{"compound": "tetragonal Al3 Cu4 Mo1", "space_group": "P4/mmm, No. 123", "system": "lattice fixed to that of MoRu₄Al₃", "method": "PBEsol+SOC", "net magnetization [Bohr magnetons per atom]": 0.06}
{"compound": "L21 MnPd₂In", "system": "external pressure of 2.5 GPa", "method": "rVV10+SOC", "net magnetization [Bohr magnetons per atom]": 1.02}
{"compound": "Mn2Sb", "space_group": "P4/nmm", "measured": "saturation moment per atom = 0.627 μB (0 K, absolute saturation)", "method": "hybrid DFT (HSE06)", "remark": "not the ground state", "net magnetization [Bohr magnetons per atom]": 2.96}
{"compound": "orthorhombic N4 Ti1 V1 Zr2", "space_group": "Cmmm, No. 65", "system": "lattice fixed to that of HfZr₂TiN₄", "method": "DFT (LDA)", "net magnetization [Bohr magnetons per atom]": 0.11}
{"compound": "tetragonal Ba2 Cl2 Mn1 O2", "space_group": "I4/mmm, No. 139", "method": "rVV10", "remark": "not the ground state", "net magnetization [Bohr magnetons per atom]": 0.66}
{"compound": "monoclinic Au1 Co1 Na2 O4", "space_group": "Pm, No. 6", "method": "DFT (r2SCAN)", "net magnetization [Bohr magnetons per atom]": 0.00}
{"compound": "tetragonal Ga1 Li2 O4 V1", "space_group": "I-4, No. 82", "method": "HSEsol", "net magnetization [Bohr magnetons per atom]": 0.25}
{"compound": "cubic dicobalt silicide (Co₂Si)", "space_group": "Fm-3m, No. 225", "method": "hybrid DFT (HSE06)", "remark": "doubtful", "net magnetization [Bohr magnetons per atom]": 0.40}